Calculated properties

formula, case, theory, remark, result
interstitially incorporated Ge in amorphous Ru70Ta30, "initially placed in the largest voids and relaxed, averaged over sites", RPBE on r²SCAN geometries, not checked against measurements; a learned potential made the glass, solution energy referenced to bulk Ge -0.43 eV
non-crystalline In–Ga–Zn oxide with [In]:[Ga]:[Zn] = 2:3:1, "In atom (with a share of the trapped electrons; neighbours O at 2.17, 2.21, 2.22, 2.23 and 2.30 Å; nearest metal Ga at 2.84 Å; 1.88 Å from the defect) at an O vacancy (charge 0; the missing O was bonded to 1 In and 2 Ga; nearest metals Ga at 1.5 Å, In at 1.9 Å, Ga at 2.4 Å, Ga at 3.3 Å and Ga at 3.7 Å)", r²SCAN, a learned potential made the glass, Δn_s in the atomic sphere relative to the same atom without the defect 0.05
otherwise H-covered 3C-SiC(001)-2×1, "reaction NH2* → NH* + H* (decomposition of an adsorbed fragment; the group's H moves to a surface Si atom that is bonded to its site) at the two atoms of one dimer (Si-NH2 and bare Si), 1.52 nm² cell", r²SCAN+rVV10, other bonds change too; the reference surface relaxed to a lower form, "r(H-Si), bond formed, in the product geometry 1.52 Å"
short-circuited Ag(110)/Hf0.5Zr0.5O2(001)/Ag(110) capacitor with a polar Pca2_1 film, "8 cation layers thick, ordered alloy, fcc Ag strained to match the film, abrupt interfaces, single domain, polarization relative to cubic fluorite", PBEsol on r²SCAN+rVV10 geometries, not checked against measurements; the electrode is strained by up to 6.8%; an electrode reconstructed, out-of-plane electric field E_z inside the film (negative if antiparallel to P) -2.8 MV/cm
bare (0001) surface of α-Al2O3, "C atom (bonded to 2 H, N and C; 2.9 Å above the adsorbate-free surface's top heavy atom; one of 4 alike) of intact adsorbed Ta(NtBu)(NEt2)3, θ = 0.73 nm⁻²", r²SCAN ΔSCF on r²SCAN+rVV10 geometries, "its lab check passed, but had no case like this; partly dissociated, with a bond stretched by over 18%", "C 1s core-level binding energy (CLBE, from the surface's pre-adsorption vacuum level, aligned to one measured peak) 290.32 eV"
the third transition state in the aqueous cleavage of the Si-N bond of Si(NH2)2(OH)-NHSiH3 (a cluster model of silicon nitride) by HF, "6 further explicit waters, etchant at 1 mol/L, associative path; at this point: H transfer", ωB97M-V/SMD//B3LYP-D4, -, Wiberg bond index of the Si–N bond to the leaving group 0.78; IAO-derived charge of the silicon center 1.77 e; IAO charge on the leaving N -1.18 e
clean Pt(111), "ordered monolayer of the phosphonic acid C12H24F3O3P (R-PO(OH)2 → RPO3H* + ½ H2, R = 12,12,12-trifluorododecyl)", rev-vdW-DF2, "not checked against measurements; a small difference, which magnifies errors; at one density or more, includes a rearrangement of the surface", differential reaction energy per molecule from 4.28 to 5.00 molecules/nm² (negative = favorable) -1.3 eV
amorphous In-Zn-O with In:Zn = 1:3, "O atom (bonded to 4 Zn; 3.01 Å from the defect) at an O vacancy holding one H (charge +1; as H on metal; the missing O was bonded to 1 In and 3 Zn; nearest metals Zn at 1.8 Å, In at 2.1 Å, Zn at 2.5 Å, Zn at 2.6 Å and Zn at 2.9 Å)", r²SCAN, such values missed their lab check; a learned potential made the glass, ¹⁷O quadrupole coupling C_Q (eQV_zz/h) -1.79 MHz; η (EFG) 0.89